DFT results

A dilute Nb solute in Ti4N5 (I4/m) was studied in r2SCAN, where its E_sol(Nb_Ti) equals -2.88 eV, its E_sol(Nb_Ti) at the solubility limit equals 0.01 eV and its Nb_Ti defect relaxation volume ΔV_rel equals 2.7 Å³.